Calculated properties

| Crystal | Space group | Theory | Remark | Alloy formation enthalpy from the P4/mmm parent compounds BaCuO2 and BaCuS2 [meV atom⁻¹] |
|---|---|---|---|---|
| Ba2Cu2SO3 | Fmmm, No. 69 | PBEsol | doubtful: the cell and its end members may not have kept one structure | 139.3 |
| Ba2Cu2S3O | Fmmm, No. 69 | PBEsol | doubtful: the cell and its end members may not have kept one structure | 87.68 |